{"formula": "Bi2Te3", "case": "neutral bismuth antisite on the tellurium site (6-fold site) in a sheet, 35-site supercell", "xc": "GGA-PBE", "remark": "doubtful", "net spin magnetic moment per cell [μB]": 0.500, "largest local magnetic moment (spin contribution) [μB]": 0.062}
{"formula": "monoclinic Al4PAs2Sb", "sg": "Pm", "case": "neutral native arsenic interstitial, 32-site supercell", "xc": "GGA-PBE", "net spin magnetic moment per cell [μB]": 1, "largest local magnetic moment (spin contribution) [μB]": 0.243}
{"formula": "monoclinic GeSi2N4", "sg": "Pm", "case": "aluminum replacing germanium (site 1 of 2), 1/4 substitution", "xc": "GGA-PBEsol", "remark": "doubtful: the moment doesn't fit the electron count, so bands are partly filled on this k-mesh", "net spin magnetic moment per cell [μB]": 0.734, "largest local magnetic moment (spin contribution) [μB]": 0.118}
{"formula": "GeSSe", "sg": "C2", "case": "Ga substituting for Ge, 1 in 12", "xc": "PBE+D3(BJ)", "remark": "doubtful: the moment doesn't fit the electron count, so bands are partly filled on this k-mesh", "net spin magnetic moment per cell [μB]": 0.665, "largest local magnetic moment (spin contribution) [μB]": 0.085}